DFT results

Formula; System; Method; Remark; ¹¹⁵In nuclear quadrupole coupling constant (C_Q) [MHz]
amorphous In-Zn oxide (In:Zn = 5:1); "In atom (bonded to 5 O; 3.95 Å from the defect) at an O vacancy (charge +2; the missing O was bonded to 3 In; nearest metals In at 2.3 Å, In at 2.4 Å, In at 2.4 Å, In at 3.2 Å and In at 3.5 Å)"; HSE06 on r2SCAN geometries; "such values missed their lab check, which had only other elements; a learned potential made the glass"; -265
amorphous In-Ga-Zn-O (In:Ga:Zn = 3:1:1); "In atom (bonded to 6 O; 3.74 Å from the defect) at an O vacancy holding one H (charge -1; as H on metal; the missing O was bonded to 4 In; nearest metals In at 2.2 Å, In at 2.3 Å, In at 2.5 Å, In at 2.6 Å and Ga at 3.5 Å)"; HSE06 on r2SCAN geometries; "such values missed their lab check, which had only other elements; a learned potential made the glass; it may ionize in a larger cell; metals trap two of the electrons, and in HSE06 such forms are almost never as stable as charge +1"; 174
non-crystalline In-Ga oxide of metal composition In:Ga = 3:1; In atom (bonded to 6 O at 2.12 to 2.37 Å), melt-quench model no. 8, without defects; LAK on r2SCAN geometries; "such values missed their lab check, which had only other elements; a learned potential made the glass"; -133
amorphous In-Ga oxide (In:Ga = 2:1); "In atom (bonded to 6 O; 3.43 Å from the defect) at an O vacancy (charge +2; the missing O was bonded to 3 In; nearest metals In at 2.2 Å, In at 2.3 Å, In at 2.5 Å, In at 3.4 Å and In at 3.4 Å)"; LAK on r2SCAN geometries; "such values missed their lab check, which had only other elements; a learned potential made the glass"; -229